Computed values

[PBEsol ΔSCF on r2SCAN+rVV10 geometries] α-cristobalite SiO2(101) surface with 4.9 single silanol groups per nm², Hf atom (in a molecule with no bond to the surface; bonded to 12 C) of intact adsorbed HfCp2Me2, at a coverage of 0.61/nm² (remark: not checked against measurements; less sure for a transition metal in a compound): core-level Hf 4f7/2 binding-energy shift (relative to Hf bonded to 12 C in gaseous HfCp2Me2) = -0.25 eV
[r2SCAN ΔSCF on r2SCAN+rVV10 geometries] (-111)-oriented monoclinic HfO2 after surface hydroxylation (2.3 × 10¹⁴ terminal and 2.3 × 10¹⁴ bridging OH groups/cm²), surface Hf atom (bonded to 6 O, and to N of the adsorbate; 1.8 Å below the adsorbate-free surface's top heavy atom; one of 2 alike) beside the adsorbed product of the step O-H* + Sb(NMe2)3 → O-Sb(NMe2)2* + HNMe2, at a coverage of 0.76/nm² (remark: its lab check passed, but had no case like this; the product may have lower forms; less sure, as electrons probably drifted into a level that the hole pulls down; less sure for a transition metal in a compound): core-level Hf 4f7/2 binding-energy shift (relative to the substrate's own line) = 0.06 eV, final-state (screening) part of the Hf 4f7/2 shift (relative to the substrate's own line) = 0.07 eV
[r2SCAN ΔSCF on r2SCAN+rVV10 geometries] hydroxylated (001) surface of monoclinic ZrO2 with 7.5 bridging OH groups per nm², Hf atom (in C8H26HfN4; bonded to 4 N, and to 2 O of the surface) of reacted Hf(NMe2)4 (turned into C8H26HfN4 (with H2 from the slab, on O)), at a coverage of 0.93/nm² (remark: not checked against measurements; other products may be lower; less sure for a transition metal in a compound): core-level Hf 4f7/2 binding-energy shift (relative to Hf bonded to 4 N in gaseous Hf(NMe2)4) = 0.66 eV, initial-state part of the Hf 4f7/2 shift (relative to Hf bonded to 4 N in gaseous Hf(NMe2)4) = 1.62 eV, final-state (screening) part of the Hf 4f7/2 shift (relative to Hf bonded to 4 N in gaseous Hf(NMe2)4) = -0.96 eV